{"compound": "ordered Ba2Zn0.75Hg0.25As0.5P1.5", "space_group": "P1", "method": "DFT-r2SCAN", "remark": "doubtful: it includes the strain energy of another functional's geometry", "energy of mixing from Ba4Hg2AsP3 and Ba4Zn2AsP3 in the P1 structure [meV/atom]": 3.637}